Computed values

formula & symmetry & system & method & remark & result \\
\hline
Bi$_3$Sr$_5$N & I4/mcm, No. 140 & Bi$_{\mathrm{i}}$ & the study of a defect in DD-RSH-CAM (with r2SCAN+rVV10's lattice and size correction) & - & depth of the defect donor level below the conduction band edge (DD-RSH-CAM functional) 0.30 eV; DD-RSH-CAM acceptor ionisation energy of the defect, measured from the valence band edge 0.92 eV; depth of the deepest CTL from the closest band edge (DD-RSH-CAM functional) 0.30 eV \\
ZnInGaO4 & R3m & interstitial S & the study of a defect in DD-RSH-CAM (with r2SCAN's lattice and size correction) & - & depth of the defect donor level below the conduction band edge (DD-RSH-CAM functional) 1.11 eV; depth of the deepest CTL from the closest band edge (DD-RSH-CAM functional) 1.71 eV \\
luzonite-type Ga$_3$InAs$_4$ & - & In$_{\mathrm{i}}$ & a hydrogen-like model (on r2SCAN+rVV10's band mass) & a hydrogen-like estimate & depth of the defect donor level below the conduction band edge (DD-RSH-CAM functional) 0.00 eV \\
MgCd3S4 & P-43m & Li on Mg's site & the study of a defect in DD-RSH-CAM (in r2SCAN+rVV10's lattice) & - & depth of the defect donor level below the conduction band edge (DD-RSH-CAM functional) 2.34 eV; DD-RSH-CAM acceptor ionisation energy of the defect, measured from the valence band edge 1.03 eV; depth of the deepest CTL from the closest band edge (DD-RSH-CAM functional) 1.03 eV \\
HgAg$_2$GeTe$_2$Se$_2$ & C2, No. 5 & Sn$_{\mathrm{Ag}}$ & a hydrogen-like model (on r2SCAN+rVV10's band mass) & a hydrogen-like estimate & depth of the defect donor level below the conduction band edge (DD-RSH-CAM functional) 0.01 eV \\
Ga$_2$GeI$_8$ & C2/m, No. 12 & N$_{\mathrm{i}}$ & the study of a defect in DD-RSH-CAM (with r2SCAN+rVV10's lattice and size correction) & - & depth of the defect donor level below the conduction band edge (DD-RSH-CAM functional) 3.13 eV; DD-RSH-CAM acceptor ionisation energy of the defect, measured from the valence band edge 1.25 eV; depth of the deepest CTL from the closest band edge (DD-RSH-CAM functional) 1.25 eV \\
tin sesquioxide (Sn$_2$O$_3$) & P2$_1$/c, No. 14 & H$_{\mathrm{i}}$ & the study of a defect in DD-RSH-CAM (with r2SCAN+rVV10's lattice and size correction) & - & depth of the defect donor level below the conduction band edge (DD-RSH-CAM functional) 0.62 eV; DD-RSH-CAM acceptor ionisation energy of the defect, measured from the valence band edge 2.39 eV; depth of the deepest CTL from the closest band edge (DD-RSH-CAM functional) 0.62 eV; DD-RSH-CAM formation energy of H_i⁺ at the VBM referenced to H$_2$ gas -0.65 eV \\
8H-silicon carbide & - & Ni$_{\mathrm{i}}$ & the study of a defect in DD-RSH-CAM (with r2SCAN's lattice and size correction) & - & depth of the defect donor level below the conduction band edge (DD-RSH-CAM functional) 1.11 eV; depth of the deepest CTL from the closest band edge (DD-RSH-CAM functional) 1.11 eV \\
zinc oxide (ZnO) & - & Li$_{\mathrm{Zn}}$ & the study of a defect in DD-RSH-CAM (with r2SCAN's lattice and size correction) & - & depth of the defect donor level below the conduction band edge (DD-RSH-CAM functional) 3.25 eV; DD-RSH-CAM acceptor ionisation energy of the defect, measured from the valence band edge 1.42 eV; depth of the deepest CTL from the closest band edge (DD-RSH-CAM functional) 1.42 eV \\
ZnCd$_2$Hg$_2$Se$_5$ & I$\bar{4}$m2, No. 119 & Se$_{\mathrm{Cd}}$ & the study of a defect in DD-RSH-CAM (in r2SCAN+rVV10's lattice) & - & depth of the defect donor level below the conduction band edge (DD-RSH-CAM functional) 0.62 eV; depth of the deepest CTL from the closest band edge (DD-RSH-CAM functional) 0.49 eV \\
magnesium aluminate spinel & Fd$\bar{3}$m, No. 227 & Li$_{\mathrm{Mg}}$ & the study of a defect in DD-RSH-CAM (on r2SCAN's structures) & - & depth of the defect donor level below the conduction band edge (DD-RSH-CAM functional) 8.22 eV; DD-RSH-CAM acceptor ionisation energy of the defect, measured from the valence band edge 2.63 eV; depth of the deepest CTL from the closest band edge (DD-RSH-CAM functional) 2.63 eV \\
AgInS2 & Pna21 & interstitial Be & the study of a defect in DD-RSH-CAM (with r2SCAN's lattice and size correction) & - & depth of the defect donor level below the conduction band edge (DD-RSH-CAM functional) 0.29 eV; depth of the deepest CTL from the closest band edge (DD-RSH-CAM functional) 0.29 eV \\